formula & method & remark & result \\
\hline
atomic F adsorbed on Si-terminated C54-TiSi2(111) & rev-vdW-DF2 & - & change in zero-point vibrational energy (ZPVE) upon adsorption 0.05 eV; net atoms-in-molecules (AIM) charge of the adsorbate -0.87 e; adsorption-induced work function change at a coverage of one adsorbate per 1.36 nm² 0.27 eV; highest-frequency harmonic mode of the adsorbate 590 1/cm \\
H$_{2}$O on Ni/Si-terminated NiSi(111) & rev-vdW-DF2 & - & change in zero-point vibrational energy (ZPVE) upon adsorption 0.08 eV; net atoms-in-molecules (AIM) charge of the adsorbate -0.06 e; adsorption-induced work function change at a coverage of one adsorbate per 1.16 nm² -0.49 eV; highest-frequency harmonic mode of the adsorbate 3466 1/cm \\
AlF adsorbed on the W(110) surface & rev-vdW-DF2 & - & change in zero-point vibrational energy (ZPVE) upon adsorption 0.05 eV; net atoms-in-molecules (AIM) charge of the adsorbate 0.55 e; adsorption-induced work function change at a coverage of one adsorbate per 1.14 nm² 0.49 eV; highest-frequency harmonic mode of the adsorbate 816 1/cm \\
BH$_{2}$Cl adsorbed on the Rh(111) surface & rev-vdW-DF2 & some starts fell apart, so it may be short-lived & change in zero-point vibrational energy (ZPVE) upon adsorption -0.03 eV; net atoms-in-molecules (AIM) charge of the adsorbate -0.09 e; adsorption-induced work function change at a coverage of one adsorbate per 1.01 nm² -0.17 eV; highest-frequency harmonic mode of the adsorbate 1694 1/cm \\
SiO surface species on tetragonal MoSi$_{2}$(110) with Mo and Si in the outermost layer & rev-vdW-DF2 & - & change in zero-point vibrational energy (ZPVE) upon adsorption 0.05 eV; net atoms-in-molecules (AIM) charge of the adsorbate -0.88 e; adsorption-induced work function change at a coverage of one adsorbate per 1.25 nm² 0.16 eV; highest-frequency harmonic mode of the adsorbate 569 1/cm \\
Zn(C$_{2}$H$_{5}$)$_{2}$ adsorbed on the Mo(110) surface & rev-vdW-DF2 & some starts fell apart, so it may be short-lived & change in zero-point vibrational energy (ZPVE) upon adsorption -0.05 eV; net atoms-in-molecules (AIM) charge of the adsorbate -0.42 e; adsorption-induced work function change at a coverage of one adsorbate per 1.12 nm² -0.39 eV; highest-frequency harmonic mode of the adsorbate 2995 1/cm \\
SiF(CH3)3 adsorbed on Pt(111) & rev-vdW-DF2 & - & change in zero-point vibrational energy (ZPVE) upon adsorption -0.04 eV; net atoms-in-molecules (AIM) charge of the adsorbate 0.02 e; adsorption-induced work function change at a coverage of one adsorbate per 1.29 nm² 0.17 eV; highest-frequency harmonic mode of the adsorbate 3025 1/cm \\
C$_{2}$H$_{6}$ adsorbed on the Al-terminated θ-CuAl$_{2}$(001) surface & rev-vdW-DF2 & - & change in zero-point vibrational energy (ZPVE) upon adsorption 0.01 eV; net atoms-in-molecules (AIM) charge of the adsorbate -0.05 e; adsorption-induced work function change at a coverage of one adsorbate per 1.46 nm² -0.06 eV; highest-frequency harmonic mode of the adsorbate 3008 1/cm \\